Computed values

[AM05] C15 Ni2Sc: density of states within about 0.2 eV of the Fermi energy = 0.707 states/eV per atom
[LDA] Ni3FeS4 (P-43m, cubic), +2% biaxial strain in the (001) plane: density of states within about 0.2 eV of the Fermi energy = 0.600 states/eV per atom, degree of spin polarisation around EF = 43.71 %, max. atomic spin moment ms = 0.701 Bohr magnetons